Calculated properties

hexagonal MnCoGe [P6₃/mmc], point defect Pd_Co, 1 in 12 by GAM -> average DOS within approximately ±0.4 eV of the Fermi level 0.653 states/eV per atom, spin polarization ratio near the Fermi energy -36.22 %, total magnetization of the cell 51.22 μB, max. atomic spin moment ms 3.552 μB
MnCoZn2 [P4mm], neutral Co vacancy, 32-atom cell by DFT-r2SCAN -> average DOS within approximately ±0.4 eV of the Fermi level 0.516 states/eV per atom, spin polarization ratio near the Fermi energy -23.14 %, total magnetization of the cell 8.539 μB, max. atomic spin moment ms 3.961 μB